First-principles data

crystal  space group  system  functional  remark  result
W(110)-(2×1) with 0.5 ML of O in threefold hollow sites  -  O atom (in CH3O; bonded to C, and to 3 W of the surface) of the adsorbed product of the step MeOH → OMe* + H* (MeOH dissociates at a bond to H), surface coverage 0.88 nm⁻²  PBEsol ΔSCF on r²SCAN+rVV10 geometries  not checked against measurements; the product may have lower forms  core-level O 1s binding-energy shift (relative to O bonded to H and C in gaseous MeOH, after adding the adsorbate-free surface's work function) -1.53 eV
wurtzite GaN  -  Ca atom occupying a Ga lattice site complexed with a Mn atom occupying a Ga lattice site (Ca_Ga–Mn_Ga), charge 0, spin 3/2, about Cs symmetry, nucleus: N with 1 Mn at 1.77 Å, 2 Ga at 1.97 Å and 1 Ca at 2.29 Å, 1.77 Å from the atom with the most spin  HSE06 hybrid DFT  -  net p spin on the atom (in its PAW sphere) -0.090 electrons
bare β-Si3N4(0001)  -  Si atom (in C2H7Si; bonded to H and 2 C, and to N of the surface) of reacted SiHMe3 (split into C2H7Si (on N and Si) and CH3 (on Si)), coverage 0.67 per nm²  r²SCAN on r²SCAN+rVV10 geometries  the surface is metastable, as it has a lower form; other products may be lower  Bader charge of Si (ground state) 2.81 e; Bader charge of Si (with the core hole, counting its charge) 2.06 e; adsorbate's gain of Bader electrons with the core hole (which overstates the charge transfer) 0.46
stack of two WSSe monolayers with opposing dipoles (Se-W-S/S-W-Se) in the AbA BcB arrangement  -  with -2% biaxial strain applied, stacking notation starts at the bottom, capitals mark anions  rev-vdW-DF2 with spin-orbit coupling  not checked against measurements  splitting of the top two valence bands at K 71 meV; mean electrostatic potential at the upper layer's atoms minus the lower's -65.1 mV
bare Rh(111)  -  ordered monolayer of the carboxylic acid C3H6O2 (R-COOH → RCOO* + ½ H2, R = ethyl), 5.36 molecules per nm², 1 per cell  r²SCAN+rVV10 on rev-vdW-DF2 geometries  not checked against measurements  reaction energy per molecule (from the uncoated surface and the gas, negative if favourable) -1.23 eV; work function of the uncoated surface 5.25 eV
4H-SiC  -  Ti atom occupying a Si lattice site complexed with O at an interstitial site (Ti_Si–O_i), 4H polytype, charge +1, spin 1/2, on the quasi-cubic site of Si, about Cs symmetry, nucleus: Si with 1 O at 1.69 Å and 3 C at 1.83 to 1.86 Å, 2.67 Å from the atom with the most spin  DD-PBE0 on HSE06 geometries  the isotropic part lacks core polarization  isotropic ²⁹Si hyperfine coupling a -19.0 MHz; axial ²⁹Si hyperfine coupling b (A∥ = a + 2b) -3.88 MHz
O vacancy near the interface of amorphous HfO2 on one-layer WS2  -  4.3 Å deep in the a-HfO2 layer measured from interface 2, bonded to 4 Hf  r²SCAN+rVV10  one site in one model; shallow levels aren't counted; includes a wider rearrangement of the stack; a lower structure may be missing  stable charge across the gap of monolayer WS2 2 e
hydroxylated monoclinic HfO2(-111), with 2.3 terminal OH and 2.3 bridging OH per nm²  -  reaction O-H* + O-InMe2* → (O)2InMe* + CH4 (later ligand exchange; following O-H* + InMe3 → O-InMe2* + CH4; the grafted In is bonded to one O and one OH of the surface), 1.31 nm² cell  transition-state theory on rev-vdW-DF2//r²SCAN+rVV10  r2SCAN+rVV10 missed its lab check on barriers  log10 of the rate constant of crossing the barrier in s⁻¹ (100 °C) -5.8; log10 of the rate constant of crossing the barrier in s⁻¹ (200 °C) -1.8; log10 of the rate constant of crossing the barrier in s⁻¹ (300 °C) 0.8; log10 of the rate constant of crossing the barrier in s⁻¹ (400 °C) 2.7
α-Al2O3  R-3c  Ge on Al's site next to Ge on Al's site, charge +1, spin 1/2, about C3 symmetry, nucleus: O with 4 Al at 1.85 to 1.97 Å, 4.19 Å from the atom with the most spin, mean of 3 alike  HSE06 hybrid DFT  this charge is never the stable one  principal ¹⁷O hyperfine value (smallest in size) -3.50 MHz; principal ¹⁷O hyperfine value (middle in size) -3.55 MHz; principal ¹⁷O hyperfine value (largest in size) -5.30 MHz; core-polarization part of the isotropic ¹⁷O hyperfine coupling 0.32 MHz
monoclinic ZrO2  P21/c  C on O's site next to Cl on O's site, charge -2, spin 1/2, on the O site with 4 Zr at a mean 2.21 Å and the O site with 3 Zr at a mean 2.09 Å, about C1 symmetry, nucleus: Zr with 7 O at 2.02 to 2.31 Å, 3.27 Å from the atom with the most spin  HSE06 hybrid DFT  hardly checked against measurements for such a metal; much of the isotropic part may be the PAW potential's error; the isotropic part is numerically unsure by about 3 MHz; the orbital term is left out, and may be large; the isotropic part lacks core polarization  principal ⁹¹Zr hyperfine value (smallest in size) 3.23 MHz; principal ⁹¹Zr hyperfine value (middle in size) 4.63 MHz; principal ⁹¹Zr hyperfine value (largest in size) 5.65 MHz
supported Bi_2 cluster on 1L PtSe2 (1T polytype)  -  unreacted with the surface  HSE06+D3(BJ)//r²SCAN+rVV10  the same calculation in r2SCAN+rVV10 missed its lab check  energy of the heaped or upright form less the flat-lying form 0.41 eV
O vacancy in the interface region of SiO2 on Si(001), model 3  -  0.1 Å into the amorphous SiO2 from interface 1, total charge 0, reaction: Si-Si + H2O → Si-OH + H-Si  HSE06 hybrid DFT  one path at one site in one model; not checked against measurements  energy of the initial state relative to the neutral site alone and H2O in the gas 0.37 eV; energy of the transition state relative to the neutral site alone and H2O in the gas 2.11 eV; energy of the final state relative to the neutral site alone and H2O in the gas -0.31 eV
SiO2(101) (α-cristobalite, 4.9 single silanols/nm²)  -  band of the Si-O stretch of OH bonded to Si (mixed with the bend of OH bonded to Si; motion of the slab's own bonds; the lower in wavenumber of 2 such; 3 modes per cell) at the reacting site before the step Al-O-H* + HfCl4 → Al-O-HfCl3* + HCl (earlier: AlMe3 monomer binds at O-H and loses Me as CH4, then H2O replaces the grafted group's Me with OH, releasing CH4 (twice)), supercell cross-section 1.6 nm²  r²SCAN+rVV10  -  mean length of the stretching bonds 1.631 Å; Cartesian force constant between the bond's two atoms (along the bond) 26.1 eV/Å²; share of the named motion in the band 61 %
an extra Rh atom in amorphous Ge2As3Se5  -  charge +1, mean over cells  r²SCAN+rVV10 on r²SCAN geometries  not checked against measurements; a learned potential made the glass; the guest binds to a flaw of the glass in some cells; may be too low, as a lower state was found; a lower path may be missing  barrier to migrate 10 Å from its lowest site 1.73 eV
single Co impurity atom in H-free SiOC glass with 9% C  -  charge +1, Fermi level at the gap centre, ⟨lowest-energy site⟩ averaged over the simulation cells  r2SCAN meta-GGA  not checked against measurements; the glass is a bond-switching model  solution energy (against bulk Co) 2.57 eV; solution energy (against a free Co atom) -2.06 eV
bilayer InTe (GaSe type), antiparallel, AbbA BaaB  -  stacking listed bottom to top, anions in uppercase  optB86b-vdW  not checked against measurements  valence band maximum relative to the vacuum above -5.244 eV; conduction band minimum relative to the vacuum above -4.288 eV